DFT results

monoclinic GdPd3As2 (space group C2/m)
functional: r2SCAN
stiffness matrix element C46: 0.0 GPa

MgMn5FeO12 (space group P1)
functional: r2SCAN+U+rVV10
stiffness matrix element C45: -0.4 GPa
stiffness matrix element C46: 4.3 GPa
stiffness matrix element C56: 0.0 GPa

tetragonal CrNi12Zn3 (space group P4/mmm)
functional: r2SCAN
stiffness matrix element C11: 259 GPa
stiffness matrix element C12: 161 GPa
stiffness matrix element C13: 161 GPa
stiffness matrix element C33: 257 GPa
stiffness matrix element C44: 131 GPa
stiffness matrix element C66: 133 GPa

rhombohedral La3Pt8In (space group R3m)
functional: r2SCAN
stiffness matrix element C11: 212 GPa
stiffness matrix element C12: 116 GPa
stiffness matrix element C13: 96.2 GPa
stiffness matrix element C33: 246 GPa
stiffness matrix element C44: 40.7 GPa
stiffness matrix element C14: 0.0 GPa

orthorhombic Cs2GeTe4 (space group Pnma)
functional: r2SCAN+rVV10
stiffness matrix element C44: 8.0 GPa
stiffness matrix element C55: 9.5 GPa
stiffness matrix element C66: 11.2 GPa

Ba2TeS (space group R-3m)
functional: r2SCAN+rVV10
stiffness matrix element C11: 65.5 GPa
stiffness matrix element C12: 21.5 GPa
stiffness matrix element C13: 28.6 GPa
stiffness matrix element C33: 58.1 GPa
stiffness matrix element C44: 31.1 GPa
stiffness matrix element C14: 10.7 GPa

tetragonal Sc5Ir4Cu (space group P4/mmm)
functional: r2SCAN
stiffness matrix element C11: 264 GPa
stiffness matrix element C12: 96.1 GPa
stiffness matrix element C13: 108 GPa
stiffness matrix element C33: 231 GPa
stiffness matrix element C44: 79.8 GPa
stiffness matrix element C66: 73.4 GPa

Sr2SiO4 (space group Fddd)
functional: r2SCAN
stiffness matrix element C44: 14.7 GPa
stiffness matrix element C55: 25.1 GPa
stiffness matrix element C66: 16.5 GPa

orthorhombic Bi2InNbO7 (space group Imma)
functional: r2SCAN
stiffness matrix element C11: 227 GPa
stiffness matrix element C12: 120 GPa
stiffness matrix element C13: 96.4 GPa
stiffness matrix element C22: 317 GPa
stiffness matrix element C23: 117 GPa
stiffness matrix element C33: 249 GPa

orthorhombic LaCuIn4 (space group Cmcm)
functional: r2SCAN
stiffness matrix element C44: 17.4 GPa
stiffness matrix element C55: 40.9 GPa
stiffness matrix element C66: 26.8 GPa

rhombohedral SrCa8As6 (space group R-3)
functional: r2SCAN+rVV10
stiffness matrix element C15: 8.0 GPa

rhombohedral Ba3SmInS6 (space group R-3c)
functional: r2SCAN+rVV10
stiffness matrix element C11: 91.7 GPa
stiffness matrix element C12: 34.1 GPa
stiffness matrix element C13: 29.5 GPa
stiffness matrix element C33: 123 GPa
stiffness matrix element C44: 28.5 GPa
stiffness matrix element C14: 2.7 GPa